DFT results

compound, space group, case, theory, remark, result
BaHfAu2Ga2, P-6m2, "(11-20) surface, 6.7 Å film", HSE06 hybrid DFT, doubtful: it includes the strain energy of another functional's geometry, E_surf 1.2 J m⁻²
delafossite CoO2Pt, -, "Mo replacing Co (Mo_Co), 1 out of 7", DFT (PBEsol), -, DOS near E_F (about ±0.4 eV) 0.431 states/eV per atom; spin polarization ratio near the Fermi energy 26.98 %; total magnetic moment per cell 2.896 Bohr magnetons; maximum local spin moment 1.210 Bohr magnetons
Hf5S8Se2, C2/m, "nanosheet, 2L", r2SCAN+D3(BJ), -, cleavage energy 0.4 J m⁻²
CsVMo2O8, P-3, "Nb substituting for Mo, 1 in 6", r2SCAN meta-GGA, -, length of lattice vector a 5.706 angstrom; unit-cell edge length c 8.035 angstrom; average nearest-neighbor distance at the 4-coordinate dopant site 1.848 angstrom; volumetric strain based on volume per atom 0.467 %
Rb2LiAlH6, Fm-3m, "Ba substituting for Rb, 1 in 8", DFT (PBEsol), -, substitution energy -0.4 eV
Al5Cu4Rh, -, "thin film exposing the (110) face, film thickness ~9 Å, {310}-oriented with respect to the parent cubic axes, Ni in place of the outermost Cu", AM05, -, vacuum work function 4.0 eV
AlBaGaS4, P4/nbm, "neutral Ga self-interstitial (Ga_i), cell size N_atoms = 28", DFT-LDA, "doubtful: the moment doesn't fit the electron count, so bands are partly filled on this k-mesh", total magnetic moment per cell 0.576 Bohr magnetons; maximum local spin moment 0.185 Bohr magnetons
Mn2V6Zr, C2/m, -, DFT (PBEsol), -, volume per atom 13 Å³/atom